Within r²SCAN+U, Fe$_{2}$YBa$_{3}$O$_{9}$ (P3m1) is found to have an electron eff. mass (ab plane) of 5.4 m₀.